rev-vdW-DF2 run on reaction Co(acac)* → Co* + acac* on Co(0001), acac: acetylacetonate (remark: the saddle has no imaginary mode on a rigid slab) finished: Co-O separation at the saddle point for the dissociating bond = 2.71 Å, net Bader charge on the adsorbate in the activated complex = -1.04 e, zero-point energy correction to the forward activation energy = 0.01 eV